DFT results

Q: What does r2SCAN+rVV10 give for SiMe3(NHSiMe3) adsorbed on aminated monoclinic HfO2(001), with 3.8 bridging NH2 and 3.8 bridging OH per nm² (0.95 intact molecules per nm²) (remark: the surface is metastable, as it has a lower form)?
A: The shortest bond from adsorbate H to surface Hf is 2.74 Å, the shortest hydrogen bond (N-H···O, from the adsorbate's H to the acceptor) is 1.94 Å, the largest change in N-H bond length on adsorption is 0.015 Å and the largest change in Si-N bond length on adsorption is -0.010 Å.